With TPSS, we obtain for ScInO3 (R3c) (-0.75% equibiaxial strain in (10-10)) a CBM effective mass of 0.39 m_0.
With PET-OMat-S+D3(BJ) (machine-learned potential), we obtain for InGaAlSb3 (P3m1) (-2.4% biaxial strain in the (0001) plane) a strain energy of 11.31 meV atom⁻¹ and a mean biaxial stress (tension positive) of -2.505 GPa.
With GGA-PBEsol, we obtain for an isolated sheet of indium(II) sulfide (InS) (under an in-plane biaxial strain of +1.6%) a theoretical direct gap Eg,dir of 1.749 eV.
With r²SCAN, we obtain for LiMn2F6 (P321) a largest local spin magnetic moment μ_spin of 4.510 Bohr magnetons.
With revPBE, we obtain for Mo2Co (Fm-3m) (remark: not the ground state) an average DOS within approximately ±0.2 eV of the Fermi level of 1.341 states/eV per atom, an average vF of 3.284 10⁵ m/s and a spin polarization near the Fermi level of 2.70 %.
Calculations on Ba4PbSn5O15 (P4/mmm) (+1% equibiaxial strain in (001)) with GGA-PBE yield a cell length a of 4.219 Å, a c-axis length of 20.75 Å, a mass per unit volume of 7.151 g cm⁻³, a mean nearest-neighbor separation of 2.263 Å, a min. Sn–1NN distance of 2.037 Å and a maximum first-shell Sn–neighbour separation r_max of 2.109 Å.
With GGA-PBEsol, we obtain for GeSiN2O (Cm) (-1.2% uniaxial strain along [001]) a maximum first-shell Si–neighbour separation r_max of 1.741 Å and a mean lateral strain ε_lat of 0.163 %.
With r²SCAN, we obtain for Rb2KInF6 (Fm-3m) (+3.6% biaxial strain in the (001) plane) a direction-averaged hole mass mh (harmonic mean) of 2.393 m_0, a strain energy of 11.24 meV atom⁻¹ and a mean biaxial stress (tension positive) of 2.750 GPa.
Calculations on MoGeC2 (P6_3mc) (6 GPa) with AM05 yield a DOS at the Fermi level of 0.218 states/eV per atom.
Calculations on GaAl2AsSb2 (P3m1) (+1% equibiaxial strain in (11-20)) with LAK yield a theoretical E_gap of 0.6 eV.
Calculations on Ca2ZnO2Cl2 (I4/mmm) with r²SCAN yield a theoretical direct gap Eg,dir of 3.655 eV.
With GGA-PBEsol, we obtain for MnCoPd (I4mm) a formation energy from the elements of 0.1 eV atom⁻¹.